formula, case, theory, remark, result
isolated system of one neutral calcium atom and one neutral yttrium atom, "lowest electronic state found, classical scattering by the repulsive part of the potential, Y striking Ca at rest, by laboratory energy", scalar-relativistic r2SCAN, not checked against measurements, nuclear stopping cross section (at 322 eV) 593 eV Å²; nuclear stopping cross section (at 965 eV) 1050 eV Å²; nuclear stopping cross section (at 3218 eV) 1760 eV Å²; nuclear stopping cross section (at 9655 eV) 2530 eV Å²
isolated system of one neutral cobalt atom and one neutral selenium atom, "lowest electronic state found, classical scattering by the repulsive part of the potential, Se striking Co at rest, by laboratory energy", scalar-relativistic r2SCAN, not checked against measurements, nuclear stopping cross section (at 234 eV) 413 eV Å²; nuclear stopping cross section (at 702 eV) 794 eV Å²; nuclear stopping cross section (at 2340 eV) 1440 eV Å²; nuclear stopping cross section (at 7020 eV) 2170 eV Å²
isolated system of one neutral hydrogen atom and one neutral scandium atom, "lowest electronic state found, classical scattering by the repulsive part of the potential, H striking Sc at rest, by laboratory energy", scalar-relativistic r2SCAN, not checked against measurements, nuclear stopping cross section (at 102 eV) 3.56 eV Å²; nuclear stopping cross section (at 307 eV) 4.66 eV Å²; nuclear stopping cross section (at 1022 eV) 4.67 eV Å²; nuclear stopping cross section (at 3067 eV) 3.70 eV Å²
an isolated pair of neutral Ta and Ir atoms, "lowest electronic state found, classical scattering by the repulsive part of the potential, Ir striking Ta at rest, by laboratory energy", scalar-relativistic r2SCAN, not checked against measurements, nuclear stopping cross section (at 206 eV) 520 eV Å²; nuclear stopping cross section (at 619 eV) 1080 eV Å²; nuclear stopping cross section (at 2062 eV) 2210 eV Å²; nuclear stopping cross section (at 6187 eV) 3950 eV Å²